{"formula": "Si(100)-(2×1), with one F on each dimer atom", "case": "etch step (*Si)2(*SiF)SiF + HF(g) → (*Si)2SiF2 + *SiHF (HF breaking the Si-Si dimer bond; doped with As; As in place of a subsurface Si, two bonds from the site), 1.18 nm² cell", "xc": "HSE06-D3(BJ)//r²SCAN+rVV10", "remark": "a state is metallic, and so sensitive to the k-mesh; its electronic state is in doubt; its k-points omit Γ, so the gap may be too wide", "computed band gap of the thin slab before the reaction step, including surface states [eV]": 0.00, "computed gap between the highest occupied and lowest unoccupied levels of the thin slab at the TS, including surface states [eV]": 0.00}
{"formula": "noncrystalline SiO2 surface with 4.1 OH per 100 Å²", "case": "etch step (*O)3SiF + MeOH(g) → (*O)2SiF(OCH3) + *OH (MeOH breaking the Si-O back bond), reacting Si: initial d(Si-F) = 1.58 Å, d(Si-O) = 1.60, 1.61, 1.63 Å, 1.63 Å bond broken, 1.45 nm² supercell", "xc": "HSE06-D3(BJ)//r²SCAN+rVV10 with a ωB97M-V cluster correction", "remark": "not checked against measurements; one patch of a glass that a learned potential made; one site of one small amorphous model; the reference surface relaxed to a lower form; the surface is metastable, as it has a lower form", "energy change on adsorption of the intact reactant (negative if bound) [eV]": -0.61, "reaction energy ΔEr (product relative to isolated reactants) [eV]": -1.13}
{"formula": "gallium zinc oxide (amorphous, 2 Ga per 1 Zn)", "case": "O atom (bonded to 3 Ga; 3.14 Å from the defect) at interstitial H (charge -1; as H on metal; nearest metals Ga at 1.6 Å, Zn at 1.8 Å, Ga at 2.9 Å, Ga at 3.2 Å and Zn at 3.2 Å)", "xc": "HSE06 on r²SCAN geometries", "remark": "such values missed their lab check; a learned potential made the glass; usually not the lowest form at this charge; includes a lasting rearrangement of the glass", "NQCC C_Q for ¹⁷O [MHz]": 5.28}
{"formula": "an O vacancy in amorphous In-Ga-Zn oxide (In:Ga:Zn = 2:1:2)", "case": "161-atom sample no. 2, Fermi level at the conduction band minimum, against ½O2", "xc": "HSE06 (relaxed in HSE06)", "remark": "a learned potential made the glass; not checked against measurements", "formation energy of the energetically most favourable site, charge +2 [eV]": 1.86, "formation energy of the energetically most favourable site, charge 0 [eV]": 2.07}
{"formula": "a-InGaZnO4", "case": "O atom (bonded to 1 In, 1 Ga and 1 Zn; 2.53 Å from the defect) at interstitial H (charge -1; as a hydroxyl; nearest metals Ga at 2.4 Å, Ga at 2.4 Å, Zn at 2.6 Å, Zn at 3.1 Å and Zn at 3.1 Å)", "xc": "LAK on r²SCAN geometries", "remark": "such values missed their lab check; a learned potential made the glass; metals trap two of the electrons, and in HSE06 such forms are almost never as stable as charge +1; includes a lasting rearrangement of the glass", "NQCC C_Q for ¹⁷O [MHz]": 4.77}
{"formula": "Si-N bond scission by aqueous H3PO4 in Si(NH2)2F-NHSiH3 (a model cluster for Si3N4)", "case": "no further explicit waters, etchant at 1 mol/L, associative path", "xc": "ωB97M-V/SMD//B3LYP-D4", "remark": "this method missed its lab check", "ΔEel(separated reactants → product complex) [kJ/mol]": -134.8}
{"formula": "V_O + 2 H near the a-Al2O3/a-In3GaZn2O8 interface", "case": "0.4 Å into the a-Al2O3 from interface 1", "xc": "DFT-HSE06", "remark": "one site in one model; the passivant doesn't stay bonded at the defect; this method missed its lab check", "isotropic 1H hyperfine splitting constant of the atom bearing the most spin density, in the +3 charge state [MHz]": 1377.0}
{"formula": "the gas-phase dissociation CHF2CN → CF2CN + H", "case": "parent molecule: difluoroacetonitrile", "xc": "B2GP-PLYP-D3(BJ)//ωB97X-D3(BJ)", "remark": "not checked against measurements", "bond dissociation energy at 0 K [eV]": 4.06}
{"formula": "gas-phase reaction Sb(NHtBu)3 → Sb(NH2)(NHtBu)2 + Me2C=CH2", "xc": "r²SCAN-D4//PBE0-D3(BJ)", "remark": "not checked against measurements", "single-step barrier height in enthalpy at 298 K [kJ/mol]": 258.0}
{"formula": "a free-standing (100) film of 8 cation layers cut from tetragonal (P42/nmc) HfO2", "case": "indexed on a 3.6 × 3.6 × 5.2 Å cell, with 3 × (O added as a peroxide) on each face per 37 Å² cell", "xc": "r²SCAN+rVV10", "remark": "not checked against measurements; it may have no barrier to the lower form; only metastable", "⟨M–O⟩ bond length of 3-coordinated O at the higher-vacuum-level termination [Å]": 2.06, "average net Bader charge of O with 3 cation neighbors at the face with the higher E_vac [e]": -1.28, "mean bond length of peroxide O bound to 1 cation (at the face with the higher vacuum level) [Å]": 2.02, "mean Bader charge of peroxide O bound to 1 cation (at the face with the higher vacuum level) [e]": -0.54, "mean bond length of peroxide O bound to 2 cations (at the face with the higher vacuum level) [Å]": 2.15, "mean Bader charge of peroxide O bound to 2 cations (at the face with the higher vacuum level) [e]": -0.74}
{"formula": "single Cl-for-Si substitution 4.4 Å under the mixed Co–Si termination of CoSi(100)", "xc": "BEEF-vdW on rescaled rev-vdW-DF2 geometries", "remark": "the same calculation in rev-vdW-DF2 missed its lab check on pure metals; the clean slab may be magnetic; run without spin, though it may be magnetic", "energy to replace one silicon atom with chlorine, referred to gaseous HCl less half a molecule of H2 and to solid silicon [eV]": 5.22}
{"formula": "loss of one H atom from adsorbed BH2OH to the W(110) surface, leaving BHOH* and H*", "xc": "harmonic transition-state theory on RPBE//rev-vdW-DF2", "log10(kf/s⁻¹) at 200 °C": 12.6, "log10(kf/s⁻¹) at 300 °C": 12.8, "log10(kf/s⁻¹) at 400 °C": 13.0, "log10 of the backward rate constant in site⁻¹ s⁻¹ at 300 °C and unit coverages": 8.6, "log10 of the reactive sticking probability at 300 °C": 0.0}
{"formula": "conversion of the ring species cyclo[CH(SiCl)CHCHCHCH]* to cyclo[CH(Si)CHCHCHCH]* with release of Cl* onto Ni/Si-terminated NiSi(111)", "xc": "harmonic transition-state theory on RPBE//rev-vdW-DF2", "log10(kf/s⁻¹) at 200 °C": 8.1, "log10(kf/s⁻¹) at 300 °C": 9.0, "log10(kf/s⁻¹) at 400 °C": 9.6, "log10 of the backward rate constant in site⁻¹ s⁻¹ at 300 °C and unit coverages": 2.5}
{"formula": "Na adatom on a free-standing 1T-SnS2 monolayer containing a single top-layer S vacancy", "case": "transition state for permeation through the layer", "xc": "r²SCAN+rVV10", "height above the mid-plane of the sheet [Å]": 2.93, "net Bader charge of Na [e]": 0.90, "minimum Na–S separation [Å]": 2.66, "ΔE_def(sheet) [eV]": 1.59}
{"formula": "anatase TiO2 supercell of 8 formula units with 1 Sr and 2 Ta substituting for Ti", "case": "stress-free P1 structure, lowest-energy arrangement identified", "xc": "r²SCAN+rVV10", "remark": "not checked against measurements", "ECN of Ta": 5.9, "Δr_max(Ta) from the ideal site [Å]": 0.24, "average length of the bonds to strontium [Å]": 2.406, "d_min of Sr bonds [Å]": 2.310, "ECN of Sr": 5.7, "Δr_max(Sr) from the ideal site [Å]": 0.20}
{"formula": "ZrCp(NMe2)3 adsorbed on hydroxylated monoclinic ZrO2(-111), with 4.5 bridging OH per nm²", "case": "coverage 0.75 per nm², intact", "xc": "ωB97M-V//r²SCAN+rVV10", "remark": "not checked against measurements", "E_slab+ads − E_slab − E_ads,free [eV]": -1.81}
{"formula": "tetragonal diplatinum silicide (Pt2Si)", "sg": "I4/mmm", "case": "(101)-oriented surface, outer planes as cut: Pt/Si/Pt/Pt at depths of 0.0/0.8/1.7/3.3 Å, axes: 4.0 × 4.0 × 6.0 Å", "xc": "r²SCAN+rVV10//rev-vdW-DF2", "remark": "not checked against measurements", "surface energy γ [J m⁻²]": 1.7}
{"formula": "gas-phase reaction AlCl(NH2)2 → AlCl(NH2) + NH2", "xc": "ωB97M-V//PBE0-D3(BJ)", "remark": "not checked against measurements", "bond dissociation enthalpy, ΔH_298 [kJ/mol]": 456.7, "ΔrG (298 K, 1 bar) [kJ/mol]": 408, "ΔrG (500 K, 1 bar) [kJ/mol]": 375, "ΔrG (700 K, 1 bar) [kJ/mol]": 343}
{"formula": "a-SiCN:H with 39 at.% H (modeled as Si36N22C28H54)", "case": "reaction Si-CH3 + HBr → Si-Br + CH4 of one molecule with one Si-CH3 bond, single site chosen for a low-energy product: bond length 1.87 Å, Si under attack with 2 N and 2 C neighbors, departing C with 3 H and 1 Si neighbors and angles to the bond of 110°, 111° and 113°", "xc": "PBE0-D3(BJ) on r²SCAN+rVV10 geometries", "remark": "the same calculation in r2SCAN+rVV10 missed its lab check on reaction energies; the glass is a bond-switching model", "reaction energy ΔE (from the isolated molecule and bare glass, byproduct released as gas, negative if favorable) [eV]": -1.39}
{"formula": "gallium zinc oxide (amorphous, 1 Ga per 1 Zn)", "case": "O atom (neighbours Ga at 1.78 Å (which has 4 O), Ga at 1.82 Å (3 O); 3.84 Å from the defect) at an O vacancy holding one H (charge -1; as H on metal; the missing O was bonded to 2 Ga and 2 Zn; nearest metals Zn at 1.9 Å, Ga at 2.1 Å, Ga at 2.1 Å, Zn at 2.2 Å and Zn at 3.2 Å)", "xc": "LAK on r²SCAN geometries", "remark": "such values missed their lab check; a learned potential made the glass; metals trap two of the electrons, and in HSE06 such forms are almost never as stable as charge +1", "NQCC C_Q for ¹⁷O [MHz]": 4.26, "EFG tensor asymmetry": 0.53}
{"formula": "amorphous In-Ga oxide (In:Ga = 1:1)", "case": "O atom (bonded to 2 In and 1 Ga; to 3 In and 1 Ga without the defect; 3.76 Å from the defect) at interstitial H (charge +1; as a hydroxyl; nearest metals Ga at 2.4 Å, In at 2.7 Å, Ga at 2.8 Å, In at 2.9 Å and In at 3.1 Å)", "xc": "LAK on r²SCAN geometries", "remark": "such values missed their lab check; a learned potential made the glass; includes a lasting rearrangement of the glass", "NQCC C_Q for ¹⁷O [MHz]": -2.83}
{"formula": "a-InGaZnO (In:Ga:Zn = 1:4:1)", "case": "O atom (bonded to 2 Ga and 2 Zn; 3.61 Å from the defect) at interstitial H (charge -1; as H on metal; nearest metals Ga at 1.6 Å, Ga at 2.9 Å, Ga at 3.1 Å, In at 3.2 Å and In at 3.2 Å)", "xc": "DFT-r2SCAN", "remark": "such values missed their lab check; a learned potential made the glass; usually not the lowest form at this charge; includes a lasting rearrangement of the glass", "NQCC C_Q for ¹⁷O [MHz]": -2.45, "EFG tensor asymmetry": 0.51}
{"formula": "monoclinic gallium oxide", "case": "H-vacancy pair (H_i–v_Ga), charge -1, spin 1/2, on the Ga site with 4 O at a mean 1.84 Å, about Cs symmetry, nucleus: Ga with 4 O at 1.82 to 1.86 Å, 4.27 Å from the atom with the most spin", "xc": "DD-PBE0 on HSE06 geometries", "remark": "the isotropic part lacks core polarization", "Fermi contact term for ⁶⁹Ga [MHz]": -3.87, "⁶⁹Ga anisotropic hyperfine parameter b (A∥ = a + 2b) [MHz]": 0.38}
{"formula": "Y,Si-codoped polar orthorhombic (Pca2_1) HfO2 with Y on 12.5% and Si on 6.25% of the cation sites and compensating vacancies on 3.12% of the O sites", "case": "fully relaxed Hf26Y4Si2O62 supercell, one special quasi-random structure", "xc": "DFT-HSE06", "remark": "the polar phase is strongly distorted", "⟨ε^S⟩, static relative permittivity": 30.7, "static dielectric constant along the long a axis at fixed strain": 20.4, "low-frequency dielectric constant along [010], clamped cell": 25.0, "static dielectric constant along the polar c axis at fixed strain": 46.6}
{"formula": "non-crystalline Al2O3 with 7.2 surface OH groups per square nanometer", "case": "reaction CH3O3S* + H2 → MeSO3H + H* at a full inhibitor layer of methanesulfonic acid (bound by MeSO3H + OH* → CH3SO3* + H2O; 3.6 per nm²), 1.11 nm² surface unit cell, gas-phase pressure of 10 Pa", "xc": "transition-state theory on optB88-vdW//r²SCAN+rVV10", "remark": "r2SCAN+rVV10 missed its lab check on layers' densities and losses; a lower path may exist; one patch of a glass that a learned potential made; the reference surface relaxed to a lower form; the slab has a lower form", "activation energy for reaction out of the adsorbed state from the Arrhenius equation at 250 °C [eV]": 2.12, "log k (base 10, k in s⁻¹) for the surface reaction from the adsorbed state at 250 °C": -9.9, "log kb (base 10, backward reaction, s⁻¹) at 250 °C": 8.1, "log10 of the reactive sticking coefficient at 250 °C": -24.4}
{"formula": "AlN(0001), with NH2 on three in four of the top Al atoms and NH3 on the rest, carrying the product of Ru(tmm)(CO)3 → Ru(tmm)(CO)2* + CO", "case": "reaction Ru(tmm)(CO)2* + H2 → Ru(tmm)(CO)(H2)* + CO, 1.00 nm² periodic slab model", "xc": "optB88-vdW//r²SCAN+rVV10", "remark": "not checked against measurements; the polar slab has an unscreened field; the precursor's own reaction is doubtful; the reference surface relaxed to a lower form", "ETS relative to the separated reactants [eV]": 1.99, "reaction energy with the products still adsorbed, referenced to the separated reactants [eV]": 1.31, "E(separated products) − E(separated reactants) [eV]": 1.55, "E_des of the gaseous product [eV]": 0.24}
{"formula": "Fe adatom on freestanding 1H-MoS2 (monolayer) with one Mo atom substituted by Re", "case": "at the site where it adsorbs", "xc": "r²SCAN+rVV10", "remark": "this method missed its lab check", "vertical distance from the sheet midplane [Å]": 2.47}
{"formula": "cubic ruthenium aluminide (RuAl)", "sg": "Pm-3m", "case": "N bound to the Al vacancy, 1 Al and 4 Ru around N, with one Ru hop giving V_Ru + Ru_Al", "xc": "r²SCAN+rVV10 on rescaled r²SCAN geometries", "remark": "not checked against measurements; the lone vacancy reconstructs, with one Ru atom moved from its own site to a site of Al", "binding energy Eb between the vacancy and the N interstitial (zero-point vibrations omitted, positive if binding is favourable) [eV]": 0.51, "N–vacancy binding energy (relative to interstitial N, positive for attraction, with r2SCAN ZPE correction) [eV]": 0.51}
{"formula": "distorted cubic TaN(100) without adsorbates", "case": "O atom (bonded to C, and to Ta of the surface) of intact adsorbed HCOOH, surface coverage 0.65 nm⁻²", "xc": "PBEsol ΔSCF on r²SCAN+rVV10 geometries", "remark": "not checked against measurements; the thin slab distorts; the surface is metastable, as it has a lower form; the slab is probably too thin, so it may be 0.4 eV off; at best metastable, as a reacted form is lower", "O 1s XPS chemical shift referenced to O bonded to C in the free HCOOH molecule after addition of the adsorbate-free surface's work function [eV]": -3.66}
{"formula": "γ''-NbNi3", "xc": "RPBE", "length of lattice vector a [Å]": 3.669, "cell length c [Å]": 7.548, "lab value": "a = 3.624, c = 7.406 Å (γ'' (body-centred tetragonal))"}
{"formula": "alpha-silicon nitride", "case": "Be incorporated on the Si sublattice (Be_Si), 6c site, 4 N neighbors, mean distance 1.73 Å, chemical potentials giving the lowest formation energy: Δμ(Be) = -1.92 eV, Δμ(Si) = -1.6 eV (elemental references)", "xc": "r²SCAN with HSE06 band edges", "remark": "not checked against measurements", "defect formation energy at the valence band maximum (q = 0) [eV]": 4.38, "defect formation energy at the valence band maximum (q = -1) [eV]": 5.38, "defect formation energy at the valence band maximum (q = -2) [eV]": 7.24, "formation energy with the Fermi level at midgap [eV]": 1.11}
{"formula": "gas-phase dissociation LaMe2⁻ → LaMe⁻ + CH3", "xc": "ωB97M-V//ωB97X-D3(BJ)", "remark": "not checked against measurements", "ΔE of dissociation at 0 K [eV]": 2.78}